First-principles data

Compound; Symmetry; Method; Remark; Result
K₂O₁₂Os₃U; C2; r2SCAN; -; "electrons per atom (filled shells, Os 5d) 5.2; band centre from the Fermi level (filled shells, Os 5d) -4.82 eV; electrons per atom (filled shells, O 2p) 4.7; band centre from the Fermi level (filled shells, O 2p) -4.20 eV"
O₉Pb₃TiZr₂; P3m1; r2SCAN; -; "electron mass (in the ab plane) 2.0 m_e; electron mass (along c) 2.3 m_e"
MgO₆V₂Zn; Cm; r2SCAN+U; -; mean electron mass 6.60 electron masses
Mg₅Pt; Cmcm; r2SCAN; -; resistivity times mean free path along worst axis 16.0 ×10⁻¹⁶ Ω m²
C10H13N3O6; P1; r2SCAN+rVV10; -; "hole mass (at 3° from [1−10]) 2.9 m_e; hole mass (at 28° from the normal to the bc plane) 44 m_e"
AuLa₄Pd₃; Pmm2; r2SCAN; metallic, and in good metals electrons carry most of the heat; "bulk over shear modulus 4.28; longitudinal sound speed 3.29 km/s; transverse sound speed 1.39 km/s; mean sound speed 1.57 km/s; Debye temperature 157 K; minimum lattice thermal conductivity 0.38 W/(m K)"
CaMn5I12; C2/m; r2SCAN+U+rVV10; -; "other spins edge below the valence band top 0.11 eV; other spins edge above the conduction band bottom 0.11 eV"
PdAg6; R-3m; r2SCAN; -; "nearest neighbours (Ag–Ag) 2.78 Å; nearest neighbours (Pd–Ag) 2.79 Å"